When H2O* → OH* + H* on Ir(111) at a MeCp precoverage of 1.9 nm⁻² (in-plane cell area 1.61 nm²) is calculated with r2SCAN+rVV10//rev-vdW-DF2 (remark: the same calculation in rev-vdW-DF2 missed its lab check on clean surfaces' barriers), the reaction barrier measured from the adsorbed reactant is 0.67 eV and the reverse activation barrier from the separately adsorbed products is 0.69 eV. When a substitutional nickel impurity at the yttrium site (Ni_Y) in YAG (Al5Y3O12) is calculated with HSE06, the Ni–O nearest-neighbour bond length for charge -1 is 2.05 Å, the nickel displacement from the lattice site in the -1 charge state is 0.56 Å, the Ni–O nearest-neighbour bond length for charge -2 is 2.01 Å and the nickel displacement from the lattice site in the -2 charge state is 0.92 Å. When an ordered monolayer of the thiol C12H26S (R-SH → RS* + H*, R = dodecyl, H* on a surface anion) on bare (100)-oriented MgO surface (4.55 molecules/nm², 2 per cell) is calculated with optB88-vdW on rev-vdW-DF2 geometries (remark: this kind of calculation missed its lab check; such changes were mostly too negative; protons moved, so the layer isn't quite the equation's product), the change in work function after coating, taken as the vacuum-level step with band bending neglected is 0.53 eV. When interstitial H near the interfaces of HfO2 on an interfacial SiO2 layer on Si(001) (6.5 Å into the Si from interface 1, the upper (001) face of Si against SiO2, bonded to 2 Si at charge +1, bonded to 1 Si at charge -1, Fermi level at the VBM of Si, against H2 molecules) is calculated with r2SCAN (remark: one site in one model; its depth differs with its charge; not checked against measurements), the defect formation energy in charge state -1 is 2.15 eV.